{"compound": "Y8InSe4", "space_group": "I4/m", "method": "r²SCAN+rVV10", "yttrium 4d occupation number per atom": 2.1, "occupied Y 4d band centre relative to E_F [eV]": -2.02, "indium 5s occupation number per atom": 1.2, "occupied In 5s band centre relative to E_F [eV]": -5.64, "indium 5p occupation number per atom": 2.6, "occupied In 5p band centre relative to E_F [eV]": -1.75}
{"compound": "protactinium tantalum oxide PaTaO5", "space_group": "C2/c", "method": "r2SCAN meta-GGA", "m_e* (DOS) [m₀]": 3.6, "effective density of states for electrons at T = 300 K [cm⁻³]": 1.7e+20, "energy difference between the first and second conduction bands [eV]": 0.26, "m_h [m₀]": 1.6, "effective hole mass for density of states calculations [m₀]": 6.1, "300 K effective density of valence-band states N_V [cm⁻³]": 3.8e+20}
{"compound": "C16H19NO", "space_group": "P-1", "method": "r²SCAN+rVV10", "electric field gradient V_zz at O [×10²¹ V/m²]": -14.9, "electric field gradient asymmetry η at the oxygen nucleus": 0.31, "size of the O NMR quadrupolar coupling C_Q [MHz]": 9.25, "frequency of the uppermost O NQR line [MHz]": 2.72, "electric field gradient V_zz at N [×10²¹ V/m²]": -7.41, "electric field gradient asymmetry η at the nitrogen nucleus": 0.32}
{"compound": "copper scandium aluminum oxide Cu2ScAlO4", "space_group": "P-3m1", "method": "r2SCAN meta-GGA", "B/G ratio": 2.72, "longitudinal wave velocity [km s⁻¹]": 7.11, "shear sound velocity [km s⁻¹]": 3.53, "mean sound speed [km s⁻¹]": 3.96, "θ_Debye [K]": 526, "κ_L,min [W/m·K]": 1.6}
{"compound": "V2CrFe intermetallic", "space_group": "P4/mmm", "method": "r2SCAN meta-GGA", "total magnetic moment per atom [μB/atom]": 0.1}
{"compound": "C5H3CoN8NaO2", "space_group": "C2/c", "method": "r²SCAN+rVV10 shifted to the HSE06 gap", "refractive index n in the crystallographic c direction at λ = 589 nm": 1.60, "refractive index at 589 nm normal to the bc plane": 1.94, "refractive index along the b axis at 589 nm": 2.05}
{"compound": "ordered CdGe0.5Si0.5As2", "space_group": "I-4", "method": "HSE06 hybrid DFT", "theoretical band gap [eV]": 1.0}
{"compound": "Y2Pt2Au", "space_group": "P4/mbm", "method": "r2SCAN meta-GGA", "imaginary dielectric function ε_2 (interband only) at 3 eV": 13, "imaginary dielectric function ε_2 (interband only) at 5 eV": 7.7}